Simulation summary

| compound | symmetry | functional | result |
|---|---|---|---|
| VAl2W3 | P4/mmm | MACE-MPA-0 (machine-learned potential) | elastic constant C44 71.19 GPa; Poisson's ratio (Voigt–Reuss–Hill average) 0.370 |
| CuBS2 | I-42d | PET-OMAD-S (machine-learned potential) | elastic constant C44 78.93 GPa; Poisson's ratio (Voigt–Reuss–Hill average) 0.279; speed of sound (longitudinal, polycrystalline) 7.022 km s⁻¹; vt (polycrystal) 3.891 km s⁻¹; Debye temperature (elastic) 538.6 K |
| CdBeGe2As4 | I-4 | PET-OMat-S (machine-learned potential) | elastic constant C44 42.25 GPa; Poisson's ratio (Voigt–Reuss–Hill average) 0.261; speed of sound (longitudinal, polycrystalline) 4.513 km s⁻¹; vt (polycrystal) 2.566 km s⁻¹; Debye temperature (elastic) 297.6 K |
| RhZrLiSi | F-43m | BEEF-vdW | elastic constant C44 96.03 GPa; Poisson's ratio (Voigt–Reuss–Hill average) 0.295; speed of sound (longitudinal, polycrystalline) 6.081 km s⁻¹; vt (polycrystal) 3.281 km s⁻¹; Debye temperature (elastic) 443.8 K |
| TiCu2Li2S4 | I-42m | PET-MAD-S 1.6 (machine-learned potential) | elastic constant C44 13.59 GPa; Poisson's ratio (Voigt–Reuss–Hill average) 0.296; speed of sound (longitudinal, polycrystalline) 4.770 km s⁻¹; vt (polycrystal) 2.566 km s⁻¹; Debye temperature (elastic) 320.2 K |
| H6S2IBr | R3m | rev-vdW-DF2 | elastic constant C44 10.89 GPa; largest normal-mode wavenumber at the simulation cell's Brillouin-zone center 2148 1/cm; ΔE_mix vs. R3m H3SBr and R3m H3SI 3.018 meV atom⁻¹; Poisson's ratio (Voigt–Reuss–Hill average) 0.268 |
| GaNiPdTi | F-43m | DFT (PBEsol) | elastic constant C44 72.23 GPa; direction-averaged ωp 3.776 eV; (ρλ)_avg over directions 10.49 10⁻¹⁶ Ω m²; Poisson's ratio (Voigt–Reuss–Hill average) 0.422 |
| TiLiCsF6 | P312 | SevenNet-0 (machine-learned potential) | elastic constant C44 10.82 GPa; Poisson's ratio (Voigt–Reuss–Hill average) 0.309; speed of sound (longitudinal, polycrystalline) 3.500 km s⁻¹; vt (polycrystal) 1.840 km s⁻¹; Debye temperature (elastic) 234.1 K |
| PdLi2H6 | Fm-3m | DFT-LDA | elastic constant C44 33.38 GPa; Poisson's ratio (Voigt–Reuss–Hill average) 0.194; speed of sound (longitudinal, polycrystalline) 4.914 km s⁻¹; vt (polycrystal) 3.029 km s⁻¹; Debye temperature (elastic) 508.0 K |
| RbBrF2 | P63/mmc | HISS | elastic constant C44 -0.28 GPa |
| AlIn5N3P3 | P3m1 | PET-OMat-S (machine-learned potential) | elastic constant C44 30.64 GPa; Poisson's ratio (Voigt–Reuss–Hill average) 0.303; Vickers hardness HV from an empirical formula 5.595 GPa; speed of sound (longitudinal, polycrystalline) 5.073 km s⁻¹; vt (polycrystal) 2.697 km s⁻¹; Debye temperature (elastic) 330.6 K |
| LaSr | P-6m2 | PET-OMat-S (machine-learned potential) | elastic constant C44 7.89 GPa; Poisson's ratio (Voigt–Reuss–Hill average) 0.297; speed of sound (longitudinal, polycrystalline) 2.529 km s⁻¹; vt (polycrystal) 1.358 km s⁻¹; Debye temperature (elastic) 127.5 K |
| cadmium gallate | P-42m | GFN1-xTB (tight binding) | elastic constant C44 10.86 GPa; Poisson's ratio (Voigt–Reuss–Hill average) 0.297 |
| KNaAl2Si2 | P4mm | PET-OMat-S (machine-learned potential) | elastic constant C44 5.77 GPa; Poisson's ratio (Voigt–Reuss–Hill average) 0.317; speed of sound (longitudinal, polycrystalline) 4.614 km s⁻¹; vt (polycrystal) 2.389 km s⁻¹; Debye temperature (elastic) 276.3 K |
| Al4Ga3InEu2Ba2 | I4mm | PET-OMat-S (machine-learned potential) | elastic constant C44 16.54 GPa; Poisson's ratio (Voigt–Reuss–Hill average) 0.233; speed of sound (longitudinal, polycrystalline) 3.397 km s⁻¹; vt (polycrystal) 2.005 km s⁻¹; Debye temperature (elastic) 219.1 K |
| TiSi2C3 | P63mc | PET-MAD-S 1.6+D3(BJ) (machine-learned potential) | elastic constant C44 77.27 GPa; Poisson's ratio (Voigt–Reuss–Hill average) 0.246; speed of sound (longitudinal, polycrystalline) 10.16 km s⁻¹; vt (polycrystal) 5.893 km s⁻¹; Debye temperature (elastic) 873.0 K |
| AuIr2Y3 | P4/mmm | MACE-MPA-0 (machine-learned potential) | elastic constant C44 43.50 GPa; Poisson's ratio (Voigt–Reuss–Hill average) 0.351; speed of sound (longitudinal, polycrystalline) 3.766 km s⁻¹; vt (polycrystal) 1.805 km s⁻¹; Debye temperature (elastic) 217.6 K |
| SnBa3S4O | R3m | MACE-MPA-0 (machine-learned potential) | elastic constant C44 13.76 GPa; Poisson's ratio (Voigt–Reuss–Hill average) 0.373; speed of sound (longitudinal, polycrystalline) 3.737 km s⁻¹; vt (polycrystal) 1.681 km s⁻¹; Debye temperature (elastic) 179.8 K |
| TaCu3Se3Te | R3m | PET-OMat-S (machine-learned potential) | elastic constant C44 23.24 GPa; largest normal-mode wavenumber at the simulation cell's Brillouin-zone center 265.4 1/cm; Poisson's ratio (Voigt–Reuss–Hill average) 0.240; speed of sound (longitudinal, polycrystalline) 3.113 km s⁻¹; vt (polycrystal) 1.822 km s⁻¹; Debye temperature (elastic) 207.9 K |
| InTi2HfC | P4/mmm | PET-OMat-S (machine-learned potential) | elastic constant C44 63.69 GPa; Poisson's ratio (Voigt–Reuss–Hill average) 0.261; speed of sound (longitudinal, polycrystalline) 5.543 km s⁻¹; vt (polycrystal) 3.154 km s⁻¹; Debye temperature (elastic) 411.1 K |
| NaCaAsO4 | I-4 | SevenNet-l3i5 (machine-learned potential) | elastic constant C44 15.24 GPa; Poisson's ratio (Voigt–Reuss–Hill average) 0.324; speed of sound (longitudinal, polycrystalline) 4.473 km s⁻¹; vt (polycrystal) 2.281 km s⁻¹; Debye temperature (elastic) 290.2 K |
| GaAu2Ba | R-3m | SevenNet-l3i5 (machine-learned potential) | elastic constant C44 12.59 GPa; Poisson's ratio (Voigt–Reuss–Hill average) 0.384; speed of sound (longitudinal, polycrystalline) 2.717 km s⁻¹; vt (polycrystal) 1.177 km s⁻¹; Debye temperature (elastic) 132.6 K |
| KRuF6 | R-3 | DFT (PBEsol) | elastic constant C44 4.59 GPa; largest local spin magnetic moment μ_spin 1.726 Bohr magnetons; Poisson's ratio (Voigt–Reuss–Hill average) -0.035; speed of sound (longitudinal, polycrystalline) 1.384 km s⁻¹; vt (polycrystal) 0.995 km s⁻¹; Debye temperature (elastic) 116.3 K |
| TlNa2PS4 | I-42m | PET-OMat-S (machine-learned potential) | elastic constant C44 9.31 GPa; Poisson's ratio (Voigt–Reuss–Hill average) 0.390; speed of sound (longitudinal, polycrystalline) 3.121 km s⁻¹; vt (polycrystal) 1.325 km s⁻¹; Debye temperature (elastic) 150.9 K |